Computed values

| compound | space group | method | remark | photon energy at which the direct absorption coefficient reaches 1 μm⁻¹ [eV] | calculated absorption onset relative to the band gap [eV] | photon energy at which the direct absorption coefficient reaches 10 μm⁻¹ [eV] | α_dir(589 nm) [per μm] | ideal solar cell efficiency for a 0.5 μm thick absorber with direct absorption only [%] |
|---|---|---|---|---|---|---|---|---|
| CsCeZnS3 | Cmcm | r²SCAN+rVV10 shifted to the HSE06 gap | - | 3.32 | 0.05 | 5.55 | 0.00 | 1.4 |
| CsUO3Br | P21/m | r²SCAN+rVV10 shifted to the HSE06 gap | - | 3.68 | 0.07 | 3.90 | 0.00 | 0.6 |
| ZnNiCoF6 | P-31c, no. 163 | r²SCAN+U shifted to the HSE06 gap | - | 5.97 | 1.05 | 6.17 | 0.00 | 0.0 |
| Al2MoF9 | P-3m1, no. 164 | r²SCAN+U shifted to the HSE06 gap | - | 4.89 | 0.29 | 7.93 | 0.00 | 0.0 |
| Gd2YTaO7 | Cmcm, no. 63 | r²SCAN shifted to the HSE06 gap | - | 5.39 | 0.34 | 5.90 | 0.00 | 0.0 |
| C10H13ClN6O3 | P-1 | r²SCAN+rVV10 shifted to the HSE06 gap | - | 4.24 | 0.06 | 4.24 | 0.00 | 0.0 |
| NaCaBiBr6 | P-31c, no. 163 | r²SCAN+rVV10 shifted to the HSE06 gap | - | 4.57 | 0.07 | 4.61 | 0.00 | 0.0 |
| Na3CoIn3O8 | R-3m | r²SCAN+U shifted to the HSE06 gap | - | 3.16 | 0.45 | 3.44 | 0.00 | 2.8 |
| SrAlIO6 | P-31c, no. 163 | r²SCAN shifted to the HSE06 gap | - | 5.41 | 0.43 | 5.75 | 0.00 | 0.0 |
| Li2ScPuO6 | R3, no. 146 | r²SCAN shifted to the HSE06 gap | - | 3.15 | 0.08 | 3.33 | 0.00 | 3.1 |
| C2H8N2S2Zn2 | Pbca | r²SCAN+rVV10 shifted to the HSE06 gap | - | 4.53 | 0.03 | 5.07 | 0.00 | 0.0 |
| CsH2ICl8 | P-1, no. 2 | r²SCAN+rVV10 shifted to the HSE06 gap | - | 3.05 | 0.00 | 3.13 | 0.00 | 4.0 |
| C16H28Co2N2O22P4 | P-1, no. 2 | r²SCAN+rVV10 shifted to the HSE06 gap | - | 4.07 | 0.60 | 4.11 | 0.00 | 0.4 |
| YSiF7 | P2_1/c, no. 14 | r²SCAN shifted to the HSE06 gap | - | 10.28 | 0.06 | 10.57 | 0.00 | 0.0 |
| Rb3Au2I | I4/mmm | r²SCAN shifted to the HSE06 gap | - | 3.27 | 0.06 | 3.31 | 0.00 | 2.4 |
| K3Fe(PO4)2 | P-3m1, no. 164 | r²SCAN+U shifted to the HSE06 gap | - | 3.33 | 0.12 | 3.60 | 0.00 | 2.1 |
| Ba5Yb8Zn4O21 | I4/m, no. 87 | r²SCAN shifted to the HSE06 gap | - | 4.26 | 0.03 | 4.40 | 0.00 | 0.0 |
| Ac2H2TeS | P-3m1, no. 164 | r²SCAN shifted to the HSE06 gap | - | 2.85 | 0.05 | 3.79 | 0.00 | 6.0 |
| CdGe2Br6 | C2/m | r²SCAN+rVV10 shifted to the HSE06 gap | - | 3.38 | 0.15 | 3.85 | 0.00 | 1.8 |
| Ca6N3Br2Cl | P-3m1, no. 164 | r²SCAN shifted to the HSE06 gap | - | 3.56 | 0.02 | 4.00 | 0.00 | 1.0 |
| Rb3LaSb2O8 | P-3m1, no. 164 | r²SCAN shifted to the HSE06 gap | - | 4.75 | 0.11 | 5.38 | 0.00 | 0.0 |
| NiGaAlO4 | Imma, no. 74 | r²SCAN+U shifted to the HSE06 gap | - | 4.93 | 1.13 | 5.52 | 0.00 | 0.0 |
| C10H8CaCuO11 | C2/c, no. 15 | r²SCAN+rVV10 shifted to the HSE06 gap | - | 4.06 | 0.04 | 5.34 | 0.00 | 0.0 |
| C11H9Cl2N3O | P-1, no. 2 | r²SCAN+rVV10 shifted to the HSE06 gap | - | 3.85 | 0.04 | 4.31 | 0.00 | 0.2 |
| C13H13N3O2 | P21 | r²SCAN+rVV10 shifted to the HSE06 gap | - | 2.81 | 0.00 | 2.86 | 0.00 | 6.8 |
| Li2CN2 | I4/mmm, no. 139 | r²SCAN shifted to the HSE06 gap | - | 6.67 | 1.78 | 6.74 | 0.00 | 0.0 |
| Tb2CuGe4O12 | P-1 | r²SCAN shifted to the HSE06 gap | 4f levels left out | 4.49 | 0.06 | 5.92 | 0.00 | 0.0 |
| C9H12N2O3 | P-1, no. 2 | r²SCAN+rVV10 shifted to the HSE06 gap | - | 4.52 | 0.00 | 4.55 | 0.00 | 0.0 |
| C13H14FeO5 | P-1 | r²SCAN+rVV10 shifted to the HSE06 gap | - | 5.11 | 0.04 | 5.23 | 0.00 | 0.0 |
| TlSnVF6 | P1, no. 1 | r²SCAN+U shifted to the HSE06 gap | - | 3.61 | 0.14 | 6.66 | 0.00 | 0.3 |
| CsRb4I5 | R-3m, no. 166 | r²SCAN shifted to the HSE06 gap with spin–orbit coupling | - | 4.64 | 0.02 | 5.37 | 0.00 | 0.0 |
| Cs6PbF8 | R-3, no. 148 | r²SCAN shifted to the HSE06 gap | - | 6.22 | 0.08 | 6.34 | 0.00 | 0.0 |